Calculated properties

Calculations on CeSe2S (space group P21/m, no. 11) with r2SCAN+rVV10 shifted to the HSE06 gap yield a refractive index at 589 nm nearly normal to the bc plane of 3.21, a principal refractive index at 589 nm (axis inclined 4° to c) of 3.44 and a RI at 589 nm (along b) of 3.79.
Calculations on C13H11CdCl2NO5 (space group P21, no. 4) with r2SCAN+rVV10 shifted to the HSE06 gap yield a RI at 589 nm (along b) of 1.75, a principal refractive index at 589 nm (axis inclined 33° to c) of 1.78 and a refractive index at 589 nm in a direction 47° from the a axis of 1.99.
Calculations on C16H8F8I4S2 (space group P-1, no. 2) with r2SCAN+rVV10 shifted to the HSE06 gap yield a 589 nm refractive index along an indicatrix axis inclined at 37° to b of 1.66, a principal refractive index at 589 nm (axis inclined 44° to c) of 1.86 and a principal refractive index at 589 nm (axis inclined 50° to c) of 2.23.
Calculations on NpBr2Cl3 (space group Imm2, no. 44) with r2SCAN+rVV10 shifted to the HSE06 gap yield a n (E ∥ a, λ = 589 nm) of 1.85, a RI at 589 nm (along b) of 2.33 and an index of refraction along c at a wavelength of 589 nm of 2.38.
With r2SCAN shifted to the HSE06 gap, we obtain for Ba3TiSn2O9 (space group P-3m1, no. 164) a real part of the refractive index at 589 nm with the electric field perpendicular to c of 2.13 and an index of refraction along c at a wavelength of 589 nm of 2.12.
With r2SCAN shifted to the HSE06 gap, we obtain for MgAs2O4 (space group P42/mbc, no. 135) a real part of the refractive index at 589 nm with the electric field perpendicular to c of 1.91 and an index of refraction along c at a wavelength of 589 nm of 2.03.
With r2SCAN shifted to the HSE06 gap, we obtain for YScO2S (space group P4mm) a real part of the refractive index at 589 nm with the electric field perpendicular to c of 2.16 and an index of refraction along c at a wavelength of 589 nm of 2.17.
Calculations on C4H20I8N2O4Sb2 (space group P21/c) with r2SCAN+rVV10 shifted to the HSE06 gap yield a n (E ∥ a, λ = 589 nm) of 2.51, a RI at 589 nm (along b) of 2.53 and a RI (λ = 589 nm, ⊥ ab plane) of 2.56.
Calculations on Cs2K2CdAs2 (space group R-3m, no. 166) with r2SCAN+rVV10 shifted to the HSE06 gap yield a real part of the refractive index at 589 nm with the electric field perpendicular to c of 2.67 and an index of refraction along c at a wavelength of 589 nm of 3.73.
Calculations on MgVF4 (space group Cmmm, no. 65) with r2SCAN+U shifted to the HSE06 gap yield a n (E ∥ a, λ = 589 nm) of 1.46, a RI at 589 nm (along b) of 1.47 and an index of refraction along c at a wavelength of 589 nm of 1.50.
Calculations on Sr6CrN5 (space group P63/mcm, no. 193) with r2SCAN shifted to the HSE06 gap yield a real part of the refractive index at 589 nm with the electric field perpendicular to c of 2.29 and an index of refraction along c at a wavelength of 589 nm of 4.03.
With r2SCAN+U shifted to the HSE06 gap, we obtain for Tl2NiHfO6 (space group R3, no. 146) a real part of the refractive index at 589 nm with the electric field perpendicular to c of 2.60 and an index of refraction along c at a wavelength of 589 nm of 2.38.
Calculations on Tl2HgUS4 (space group P2/m, no. 10) with r2SCAN+rVV10 shifted to the HSE06 gap yield a principal refractive index at 589 nm (axis inclined 24° to c) of 2.87, a refractive index at 589 nm in a direction 24° from the a axis of 3.47 and a RI at 589 nm (along b) of 3.49.
Calculations on PbLa3VO8 (space group Cmcm) with r2SCAN shifted to the HSE06 gap yield a n (E ∥ a, λ = 589 nm) of 2.14, a RI at 589 nm (along b) of 2.15 and an index of refraction along c at a wavelength of 589 nm of 2.16.
With r2SCAN+U shifted to the HSE06 gap, we obtain for RaCo2(AsO4)2 (space group R-3, no. 148) a real part of the refractive index at 589 nm with the electric field perpendicular to c of 1.88 and an index of refraction along c at a wavelength of 589 nm of 1.86.
With r2SCAN+U shifted to the HSE06 gap, we obtain for FeHf2F11 (space group Ibam, no. 72) a n (E ∥ a, λ = 589 nm) of 1.54, a RI at 589 nm (along b) of 1.57 and an index of refraction along c at a wavelength of 589 nm of 1.57.
Calculations on Tl3PmSe3 (space group P21/m, no. 11) with r2SCAN+rVV10 shifted to the HSE06 gap yield a refractive index at 589 nm in a direction 31° from the a axis of 3.30, a RI at 589 nm (along b) of 3.33 and a principal refractive index at 589 nm (axis inclined 40° to c) of 3.46.
Calculations on Na4Pa3NpN8 (space group R-3m, no. 166) with r2SCAN shifted to the HSE06 gap yield a real part of the refractive index at 589 nm with the electric field perpendicular to c of 2.73 and an index of refraction along c at a wavelength of 589 nm of 2.23.
Calculations on Cs10O3Br4 (space group I4/mmm, no. 139) with r2SCAN+rVV10 shifted to the HSE06 gap yield a real part of the refractive index at 589 nm with the electric field perpendicular to c of 1.73 and an index of refraction along c at a wavelength of 589 nm of 1.79.
Calculations on K6AgF12 (space group R-3, no. 148) with r2SCAN shifted to the HSE06 gap yield a real part of the refractive index at 589 nm with the electric field perpendicular to c of 1.53 and an index of refraction along c at a wavelength of 589 nm of 1.55.
Calculations on Na2ReO3 (space group P63/mcm, no. 193) with r2SCAN shifted to the HSE06 gap yield a real part of the refractive index at 589 nm with the electric field perpendicular to c of 2.04 and an index of refraction along c at a wavelength of 589 nm of 2.69.
With r2SCAN shifted to the HSE06 gap, we obtain for YCu2ScO2Se2 (space group P4mm, no. 99) a real part of the refractive index at 589 nm with the electric field perpendicular to c of 3.04 and an index of refraction along c at a wavelength of 589 nm of 2.88.
Calculations on NaCaGdF6 (space group P3, no. 143) with r2SCAN shifted to the HSE06 gap yield a real part of the refractive index at 589 nm with the electric field perpendicular to c of 1.48 and an index of refraction along c at a wavelength of 589 nm of 1.49.
With r2SCAN+rVV10 shifted to the HSE06 gap, we obtain for Rb2PbCd2Te4 (space group C2/m, no. 12) a principal refractive index at 589 nm (axis inclined 7° to c) of 2.98, a refractive index at 589 nm nearly normal to the bc plane of 3.08 and a RI at 589 nm (along b) of 3.09.
With r2SCAN shifted to the HSE06 gap, we obtain for PbCeV2O8 (space group I-4m2, no. 119) a real part of the refractive index at 589 nm with the electric field perpendicular to c of 2.77 and an index of refraction along c at a wavelength of 589 nm of 2.95.
With r2SCAN+rVV10 shifted to the HSE06 gap, we obtain for K2PCl5 (space group I4mm, no. 107) a real part of the refractive index at 589 nm with the electric field perpendicular to c of 2.00 and an index of refraction along c at a wavelength of 589 nm of 1.74.
Calculations on K2NaNiF6 (space group I4/mmm, no. 139) with r2SCAN+U shifted to the HSE06 gap yield a real part of the refractive index at 589 nm with the electric field perpendicular to c of 1.50 and an index of refraction along c at a wavelength of 589 nm of 1.57.
With r2SCAN shifted to the HSE06 gap, we obtain for Tm(SeO3)F (space group P21/c) a principal refractive index at 589 nm (axis inclined 21° to c) of 1.80, a RI at 589 nm (along b) of 1.88 and a refractive index at 589 nm in a direction 12° from the a axis of 1.96.
With r2SCAN shifted to the HSE06 gap, we obtain for Rb2AlHF4 (space group P4/mmm, no. 123) a real part of the refractive index at 589 nm with the electric field perpendicular to c of 1.42 and an index of refraction along c at a wavelength of 589 nm of 1.46.
With r2SCAN+rVV10 shifted to the HSE06 gap, we obtain for BaZnS2 (space group Pnma, no. 62) a n (E ∥ a, λ = 589 nm) of 2.28, a RI at 589 nm (along b) of 2.32 and an index of refraction along c at a wavelength of 589 nm of 2.27.
With r2SCAN shifted to the HSE06 gap with spin–orbit coupling, we obtain for Cs3BiBr6 (space group P42/m, no. 84) a real part of the refractive index at 589 nm with the electric field perpendicular to c of 2.06 and an index of refraction along c at a wavelength of 589 nm of 2.05.
Calculations on Ba8Ni6N7 (space group C2/c, no. 15) with r2SCAN shifted to the HSE06 gap yield a refractive index at 589 nm approximately along c* of 1.12, a RI at 589 nm (along b) of 2.62 and a refractive index at 589 nm in a direction 6° from the a axis of 2.68.